Simulation summary

Crystal	Symmetry	System	Functional	Calculated band gap [eV]	measured
InN	-	-	HSE06	0.8	band gap 0.7 eV (approximate)
MoS2	-	nanosheet, -0.8% biaxial strain in its plane	PBE	1.8	-
tetragonal CuInSe2	I-42d, #122	on the lattice of CuInS2	PW91	0.0	unstrained CuInSe2 (chalcopyrite, I-42d): band gap 1.04 eV
ferroelectric LiTaO3	R3c, #161	+2.25% biaxial strain in the (0001) plane, other dimensions held	r2SCAN0	6.2	unstrained LiTaO3 (R3c): band gap 4.7 eV
hexagonal YCl3	P6_3/m, #176	-0.8% uniaxial strain along [0001]	HSE06@PBE	5.4	-
orthorhombic FeCoPtNi	Pmmm, #47	+1.6% biaxial strain in the (010) plane	revTPSS	0.0	-
Ca4Li2PbBi	R-3m	-	PBEsol	0.0	-
BePO3	-	nanosheet	revPBE	3.3	-